| Formula | Space group | System | Theory | Result |
|---|---|---|---|---|
| FeCo2Ni4 | R3m | Li substituting for Ni (next to 3 Co and 9 Ni), 25% Li | PBEsol+DMFT | maximum dynamically screened moment of a d shell in the paramagnetic state 1.990 μ_B; maximum equal-time d-shell moment 2.460 μ_B |
| B2 iron monoaluminide | - | Cu on the Al site ($\mathrm{Cu_{Al}}$), site fraction 1/16 | PBEsol+DMFT | maximum dynamically screened moment of a d shell in the paramagnetic state 0.848 μ_B; maximum equal-time d-shell moment 1.844 μ_B |
| orthorhombic AgF$_8$GaNi$_2$ | Cmmm | neutral missing F atom ($\mathrm{v_{F}}$) (4-fold site), 24-atom simulation cell | PBEsol+DMFT | maximum dynamically screened moment of a d shell in the paramagnetic state 1.944 μ_B; maximum equal-time d-shell moment 1.959 μ_B |
| Sb2AsS2 | C2/m | Mo substituting for Sb (3-fold site), 1 in 12 | PBEsol+DMFT | maximum dynamically screened moment of a d shell in the paramagnetic state 2.702 μ_B; maximum equal-time d-shell moment 2.991 μ_B |
| tetragonal Ge$_2$TiZr$_2$ | P4/mbm | - | PBEsol+DMFT | maximum dynamically screened moment of a d shell in the paramagnetic state 0.454 μ_B; maximum equal-time d-shell moment 1.673 μ_B |
| trigonal CN$_2$NbTa$_2$ | P3m1 | B on the N site ($\mathrm{B_{N}}$) (next to 6 Ta), site fraction 1/8 | PBEsol+DMFT | maximum dynamically screened moment of a d shell in the paramagnetic state 0.101 μ_B; maximum equal-time d-shell moment 1.623 μ_B |
| rhombohedral Ti$_6$Zn$_7$ | R-3m | - | PBEsol+DMFT | maximum dynamically screened moment of a d shell in the paramagnetic state 0.685 μ_B; maximum equal-time d-shell moment 1.841 μ_B; quasiparticle mass enhancement factor m*/m$_b$ 1.408 |
| Mn2Hg5 | P4/mbm | - | PBEsol+DMFT | maximum dynamically screened moment of a d shell in the paramagnetic state 3.691 μ_B; maximum equal-time d-shell moment 3.770 μ_B |
| rhombohedral GaS (gallium(II) sulfide) | R-3m | Ru on the Ga site ($\mathrm{Ru_{Ga}}$), site fraction 1/14 | PBEsol+DMFT | maximum dynamically screened moment of a d shell in the paramagnetic state 0.753 μ_B; maximum equal-time d-shell moment 1.515 μ_B |
| FeCo2Ga | Fm-3m | Si substituting for Ga, 1 in 8 | PBEsol+DMFT | maximum dynamically screened moment of a d shell in the paramagnetic state 2.593 μ_B; maximum equal-time d-shell moment 2.792 μ_B |
| tetragonal Al$_2$FeMn | P4/mmm | neutral antisite Fe on the Mn sublattice ($\mathrm{Fe_{Mn}}$), 32-atom simulation cell | PBEsol+DMFT | maximum dynamically screened moment of a d shell in the paramagnetic state 2.882 μ_B; maximum equal-time d-shell moment 3.164 μ_B |
| rhombohedral C$_4$CrNbTa$_2$ | R3m | W on the Nb site ($\mathrm{W_{Nb}}$), site fraction 1/4 | PBEsol+DMFT | maximum dynamically screened moment of a d shell in the paramagnetic state 1.633 μ_B; maximum equal-time d-shell moment 2.399 μ_B |
| chalcopyrite zinc germanium phosphide | - | Co on the Ge site ($\mathrm{Co_{Ge}}$), site fraction 1/8 | PBEsol+DMFT | maximum dynamically screened moment of a d shell in the paramagnetic state 0.379 μ_B; maximum equal-time d-shell moment 1.414 μ_B |
| cubic CoInSb | F-43m | - | PBEsol+DMFT | maximum dynamically screened moment of a d shell in the paramagnetic state 0.177 μ_B; maximum equal-time d-shell moment 1.347 μ_B |
| orthorhombic La$_3$N$_3$Ni$_2$PSb | Cmcm | - | PBEsol+DMFT | maximum dynamically screened moment of a d shell in the paramagnetic state 0.000 μ_B; maximum equal-time d-shell moment 0.729 μ_B; quasiparticle mass enhancement factor m*/m$_b$ 1.018 |
| orthorhombic Al$_2$B$_2$Fe$_2$Pd | Cmmm | (100) face, 5.8 Å thick film | PBEsol+DMFT | maximum dynamically screened moment of a d shell in the paramagnetic state 1.205 μ_B; maximum equal-time d-shell moment 2.036 μ_B; quasiparticle mass enhancement factor m*/m$_b$ 2.342 |